Computed values

Task: estimate the DFT-r2SCAN result for SmPd₂As₂ (I4/mmm, No. 139).
Answer: mean Bader basin volume V_Bader of Sm 19.0 Å^3, mean Bader basin volume V_Bader of Pd 18.0 Å^3 and mean Bader basin volume V_Bader of As 19.4 Å^3

Q: What does DFT-r2SCAN give for Mg3Rh2PdSn3 (P-62m)?
A: The mean Bader basin volume V_Bader of Mg is 5.8 Å^3, the mean Bader basin volume V_Bader of Rh is 23.0 Å^3, the mean Bader basin volume V_Bader of Pd is 26.6 Å^3 and the mean Bader basin volume V_Bader of Sn is 23.6 Å^3.

Task: estimate the DFT-r2SCAN result for Na₂HgPdF₆ (P1, No. 1).
Answer: mean Bader basin volume V_Bader of Na 8.7 Å^3, mean Bader basin volume V_Bader of Hg 18.5 Å^3, mean Bader basin volume V_Bader of Pd 18.2 Å^3 and mean Bader basin volume V_Bader of F 14.9 Å^3

Q: What does DFT-r2SCAN give for Zr₂RhPd (Amm2, No. 38)?
A: The mean Bader basin volume V_Bader of Zr is 14.2 Å^3, the mean Bader basin volume V_Bader of Rh is 23.2 Å^3 and the mean Bader basin volume V_Bader of Pd is 22.5 Å^3.

Task: estimate the DFT-r2SCAN result for Na₂IrH₅ (Pnma, No. 62).
Answer: mean Bader basin volume V_Bader of Na 9.2 Å^3, mean Bader basin volume V_Bader of Ir 20.8 Å^3 and mean Bader basin volume V_Bader of H 8.4 Å^3

Q: What does r2SCAN+U+rVV10 give for Ti₂VCl₆ (C2/m, No. 12)?
A: The mean Bader basin volume V_Bader of Ti is 11.6 Å^3, the mean Bader basin volume V_Bader of V is 11.3 Å^3 and the mean Bader basin volume V_Bader of Cl is 27.9 Å^3.

Q: What does DFT-r2SCAN give for Ca2RhPt3Sn4 (P-4m2)?
A: The mean Bader basin volume V_Bader of Ca is 14.7 Å^3, the mean Bader basin volume V_Bader of Rh is 22.2 Å^3, the mean Bader basin volume V_Bader of Pt is 27.6 Å^3 and the mean Bader basin volume V_Bader of Sn is 21.0 Å^3.

Task: estimate the DFT-r2SCAN result for NiRhAu2 (P4mm).
Answer: mean Bader basin volume V_Bader of Ni 10.4 Å^3, mean Bader basin volume V_Bader of Rh 14.8 Å^3 and mean Bader basin volume V_Bader of Au 17.3 Å^3

Q: What does r2SCAN+rVV10 give for Rb₃LaP₂S₈ (P2₁, No. 4)?
A: The mean Bader basin volume V_Bader of Rb is 27.9 Å^3, the mean Bader basin volume V_Bader of La is 20.8 Å^3, the mean Bader basin volume V_Bader of P is 9.8 Å^3 and the mean Bader basin volume V_Bader of S is 31.7 Å^3.

Q: What does DFT-r2SCAN give for Nb6VZn (I4/mmm)?
A: The mean Bader basin volume V_Bader of Nb is 17.8 Å^3, the mean Bader basin volume V_Bader of V is 14.1 Å^3 and the mean Bader basin volume V_Bader of Zn is 16.3 Å^3.

Task: estimate the DFT-r2SCAN result for Ti₂AlN (P6₃/mmc, No. 194).
Answer: mean Bader basin volume V_Bader of Ti 10.1 Å^3, mean Bader basin volume V_Bader of Al 20.8 Å^3 and mean Bader basin volume V_Bader of N 11.2 Å^3

Task: estimate the r2SCAN+rVV10 result for NaSr₂PuTe₄ (P2/m, No. 10).
Answer: mean Bader basin volume V_Bader of Na 10.1 Å^3, mean Bader basin volume V_Bader of Sr 20.4 Å^3, mean Bader basin volume V_Bader of Pu 23.8 Å^3 and mean Bader basin volume V_Bader of Te 50.4 Å^3

Q: What does DFT-r2SCAN give for Rb2GeB4O9 (P21)?
A: The mean Bader basin volume V_Bader of Rb is 27.6 Å^3, the mean Bader basin volume V_Bader of Ge is 7.5 Å^3, the mean Bader basin volume V_Bader of B is 1.4 Å^3 and the mean Bader basin volume V_Bader of O is 16.0 Å^3.

Q: What does DFT-r2SCAN give for HfZr₂Ni₂Rh₂As₄ (Pm, No. 6)?
A: The mean Bader basin volume V_Bader of Hf is 13.5 Å^3, the mean Bader basin volume V_Bader of Zr is 13.6 Å^3, the mean Bader basin volume V_Bader of Ni is 13.0 Å^3, the mean Bader basin volume V_Bader of Rh is 18.5 Å^3 and the mean Bader basin volume V_Bader of As is 20.1 Å^3.

Task: estimate the r2SCAN+rVV10 result for RbPbLaCl₆ (P3̄1c, No. 163).
Answer: mean Bader basin volume V_Bader of Rb 29.1 Å^3, mean Bader basin volume V_Bader of Pb 24.4 Å^3, mean Bader basin volume V_Bader of La 21.0 Å^3 and mean Bader basin volume V_Bader of Cl 37.7 Å^3

Task: estimate the DFT-r2SCAN result for Mn2Ni3Rh3 (Pmmm).
Answer: mean Bader basin volume V_Bader of Mn 10.0 Å^3, mean Bader basin volume V_Bader of Ni 11.4 Å^3 and mean Bader basin volume V_Bader of Rh 15.4 Å^3

Task: estimate the DFT-r2SCAN result for FeRuIrGe (F4̄3m, No. 216).
Answer: mean Bader basin volume V_Bader of Fe 9.4 Å^3, mean Bader basin volume V_Bader of Ru 15.2 Å^3, mean Bader basin volume V_Bader of Ir 17.8 Å^3 and mean Bader basin volume V_Bader of Ge 11.8 Å^3

Task: estimate the r2SCAN+U+rVV10 result for YFeF₆ (C2/m, No. 12).
Answer: mean Bader basin volume V_Bader of Y 12.6 Å^3, mean Bader basin volume V_Bader of Fe 7.2 Å^3 and mean Bader basin volume V_Bader of F 14.1 Å^3

Task: estimate the DFT-r2SCAN result for SrAu₇In₂Si₂ (C2/m, No. 12).
Answer: mean Bader basin volume V_Bader of Sr 19.1 Å^3, mean Bader basin volume V_Bader of Au 25.1 Å^3, mean Bader basin volume V_Bader of In 20.8 Å^3 and mean Bader basin volume V_Bader of Si 11.4 Å^3

Task: estimate the r2SCAN+U result for Gd₂V₂O₇ (Fd3̄m, No. 227).
Answer: mean Bader basin volume V_Bader of Gd 13.8 Å^3, mean Bader basin volume V_Bader of V 7.0 Å^3 and mean Bader basin volume V_Bader of O 12.4 Å^3

Task: estimate the DFT-r2SCAN result for Ti₂NbNi₂ (P4/mbm, No. 127).
Answer: mean Bader basin volume V_Bader of Ti 10.3 Å^3, mean Bader basin volume V_Bader of Nb 18.8 Å^3 and mean Bader basin volume V_Bader of Ni 16.5 Å^3

Task: estimate the DFT-r2SCAN result for In₃AsO₇ (C222₁, No. 20).
Answer: mean Bader basin volume V_Bader of In 11.6 Å^3, mean Bader basin volume V_Bader of As 5.8 Å^3 and mean Bader basin volume V_Bader of O 12.0 Å^3

Task: estimate the r2SCAN+rVV10 result for Rb₃AuTe (P2₁/m, No. 11).
Answer: mean Bader basin volume V_Bader of Rb 32.1 Å^3, mean Bader basin volume V_Bader of Au 40.8 Å^3 and mean Bader basin volume V_Bader of Te 66.2 Å^3

Task: estimate the DFT-r2SCAN result for CaY₂Pt₉ (R3̄m, No. 166).
Answer: mean Bader basin volume V_Bader of Ca 13.3 Å^3, mean Bader basin volume V_Bader of Y 14.5 Å^3 and mean Bader basin volume V_Bader of Pt 19.8 Å^3